PET-OMat-S (machine-learned potential) predicts that a sheet of WMo2S6 (+1.5% biaxial strain in its plane) has an elastic strain energy of 6.150 meV atom⁻¹ and a mean normal membrane stress (tension positive) of 2.205 N/m.

HSE gives trigonal K₂TiN₂ (P3̄m1, #164) a DOS within ~0.2 eV of EF of 0.352 states/eV per atom, a second-order elastic constant C11 of 147.1 GPa, a second-order elastic constant C12 of 45.59 GPa, a second-order elastic constant C13 of 3.34 GPa, a second-order elastic constant C33 of 30.82 GPa and a second-order elastic constant C44 of -0.07 GPa.

r²SCAN gives monoclinic Ca₄BiTe₂Br (P2, #3) (remark: doubtful) an electron effective mass of 0.37 mₑ.

HSE gives trigonal GaPbIO₆ (P312, #149) an electron effective mass of 0.46 mₑ.

GGA-PBEsol predicts that orthorhombic RbTe (Pbam, #55) (remark: doubtful) has an average high-frequency dielectric constant of 6.857 and a long-wavelength refractive index n∞ averaged over polarisation directions of 2.619.

HSE gives hexagonal VNiSi (P6₃/mmc, #194) a shear sound speed (polycrystalline) of 3.498 km/s and a Debye temperature (elastic) of 515.3 K.

optPBE-vdW gives cubic Pd₇Ge (Fm3̄m, #225) ((001) biaxial strain, ε = +2.4%) a DOS within ~0.2 eV of EF of 1.335 states/eV per atom, an elastic strain energy of 4.144 meV atom⁻¹ and a mean in-plane stress (negative in compression) of 1.771 GPa.

DFT-LDA predicts that orthorhombic Y₂AgGe₆ (Amm2, #38) (remark: doubtful: it includes the strain energy of another functional's geometry) has a formation energy per atom of -0.40 eV atom⁻¹.

GGA-PBEsol predicts that rhombohedral CsLaS₂ (R3̄m, #166) (+1.6% equibiaxial strain in (112̄0), other strain components zero) has a calculated minimum vertical band gap of 2.549 eV.

evGW0@r2SCAN predicts that orthorhombic Zn₂CdSnO₄ (Imm2, #44) has a calculated VBM–CBM gap of 1.84 eV.

WC gives tetragonal MnAl (P4/mmm, #123) (+3% [110] uniaxial strain) a DOS within ~0.2 eV of EF of 0.557 states/eV per atom, a Fermi-surface average of vF of 4.473 10⁵ m/s, a spin polarization ratio near the Fermi energy of -41.77 % and a maximum site-projected spin moment of 2.176 Bohr magnetons. As measured, unstrained MnAl (τ, P4/mmm) has an ordered moment of 1.94 μB (for Mn).

r²SCAN predicts that a 2D sheet of Ta₃TeSeS₄ (remark: doubtful) has a DOS within ~0.2 eV of EF of 0.574 states/eV per atom.